aluminum nitride (AlN) [P63mc], aluminum recoil atom, wurtzite-type, 192-atom supercell at 0 K, one trajectory, recoil atom 4-fold coordinated by N, launched with 42.8 eV along [0.91 -0.22 -0.69 -1], 48° from head-on with a bonding partner, N atom 4.3 Å along the launch line and 0.9 Å off it by RPBE on r²SCAN geometries (remark: not checked against measurements) → energy stored in the relaxed damage 11.13 eV
silicon nitride (Si3N4), nitrogen recoil atom, β-Si3N4 type, PKA site: off 3-fold axes, CN = 3 (Si), cell: 182 atoms, 0 K, recoil angle to [0001] ≈ 3°, to a PKA→neighbor bond vector = 34°, impact parameter b = 0.1 Å for N at 2.9 Å along the recoil direction, E_PKA = 20.6 eV, one trajectory by HSE06 on r²SCAN geometries (remark: not checked against measurements) → energy stored in the relaxed damage 6.56 eV
molybdenum disulfide (MoS2), molybdenum recoil atom, 2H polytype, bonded to 6 S, 150-atom cell at 0 K, at r2SCAN+rVV10's lattice, kicked about 3° off the line of one of its bonds, towards that neighbour, 3° from pointing at a bonded neighbour, 130° from the c axis, on a line that passes 0.1 Å from the S atom 2.4 Å ahead, one trajectory after a recoil of 17.2 eV by RPBE on r²SCAN geometries (remark: not checked against measurements) → energy stored in the relaxed damage 10.70 eV
SiGe [F-43m], silicon recoil atom, single 9.95 eV recoil event, 4 Ge nearest neighbours, 144-atom supercell at 0 K, initial velocity ~3° from [-1-1-1] and 68° from the vector to one of those neighbours, aimed to miss the Ge atom 4.1 Å ahead by 2.1 Å by RPBE on r²SCAN geometries (remark: not checked against measurements) → energy stored in the relaxed damage 5.64 eV